crystal; case; method; remark; intrinsic-atomic-orbital (IAO) charge of Al (ground state) [e]
Al2O3 on In0.5Ga0.5As(001) (As-term.); "Al atom (bonded to 4 O at 1.72 to 1.84 Å; bonded to the added O; 1.0 Å into the amorphous Al2O3 from the interface) at an As dangling bond (backed by one Al, one Ga and one In) with O in place of the As (charge 0; 0.7 Å into the In0.5Ga0.5As from the interface) in a stack"; hybrid DFT (HSE06); "one small model of the interface; the alloy is an ordered stand-in"; 1.34